TlGaSe2 [I4/mcm], (100) surface, 4.0 Å film
functional: HSE06
theoretical band gap: 1.46 eV
expt.: bulk TlGaSe2 (C2/c): band gap = 1.93 eV (indirect)

SnS2 [R-3m], Sc substituting for Sn (site 2 of 2), 1 in 12
functional: r2SCAN
remark: doubtful: it includes the strain energy of another functional's geometry
substitution energy: -2.43 eV

BiMnMg$_{14}$ [P$\bar{6}$m2], neutral antisite manganese on the magnesium sublattice (MnMg) (next to 12 Mg), 32-atom supercell
functional: r2SCAN
density of states within about 0.4 eV of the Fermi level: 0.442 states/eV per atom
spin polarisation near the Fermi level: -16.45 %
net spin moment of the cell: 11.45 μB
largest spin moment on one atom: 4.380 μB

Pd3Ge [I4/mcm], Cu substituting for Pd (13-fold site), 1 in 24
functional: HSEsol
density of states within about 0.4 eV of the Fermi level: 0.205 states/eV per atom

La2Rh2Pd [P4/mbm], (101) surface, 5.1 Å film
functional: HSE06
work function: 2.75 eV

Nb3Au2 [I4/mmm], Sb substituting for Au, 1 in 10
functional: r2SCAN
lattice constant a: 3.415 Å
lattice constant c: 15.36 Å
mean distance from the doped site to its 14 nearest neighbours: 3.094 Å
change in volume per atom: 1.252 %

Pd$_{3}$ZrSc$_{2}$ [P4/mmm], (110)-oriented surface, 6.8-Å-thick slab
functional: PBEsol
surface energy: 1.41 J/m2

AcCuTeO6 [P312], (11-20) surface, 5.2 Å film
functional: r2SCAN
largest spin moment on one atom: 0.000 μB

lutetium dodecaboride [Fm$\bar{3}$m]
functional: mBEEF
density of states within about 0.4 eV of the Fermi level: 0.072 states/eV per atom

CoAgCu [C2/m], (100) surface, 11.9 Å film
functional: PBEsol
work function: 4.34 eV

MgFeIr2 [Fm-3m], neutral Ir-on-Mg antisite, 32-atom cell, from the pure elements
functional: AM05
remark: doubtful: it includes the strain energy of another functional's geometry
formation energy: 1.41 eV

AlPdAg$_{7}$ [Imm2]
functional: PBEsol
formation energy: -0.09 eV/atom